DFT-PBE run on In2AlN2Sb in Pm (remark: doubtful: it includes the strain energy of another functional's geometry) finished: E_form = -0.04 eV/atom
SevenNet-l3i5 (machine-learned potential) run on ordered Sn₀.₂₅Ge₀.₇₅Se in Pm, monoclinic finished: E_form = -0.28 eV/atom